{"compound": "Ru6Al4SiGe", "space_group": "C2/m", "method": "r2SCAN+rVV10", "remark": "doubtful: it includes the strain energy of another functional's geometry", "excess enthalpy over a mechanical mixture of Cmmm Ru3Al2Si and Cmmm Ru3Al2Ge [meV/atom]": 2.803}